Calculated properties

r2SCAN run on amorphous oxide with a metal composition of In:Ga:Zn = 4:1:1, O atom (bonded to 2 In and 1 Ga; 2.69 Å from the defect) at an O vacancy holding two H (charge 0; as two H on metals; the missing O was bonded to 4 In; nearest metals In at 2.2 Å, In at 2.2 Å, In at 2.2 Å, In at 2.3 Å and In at 3.7 Å) (remark: not checked against measurements; a learned potential made the glass; includes a lasting rearrangement of the glass; with the core hole its sign may differ) finished: initial-state oxygen 1s core-electron binding energy minus its mean value in the film without defects = 0.21 eV, ΔEB(O 1s, initial state) with respect to the same site in the defect-free cell = -0.20 eV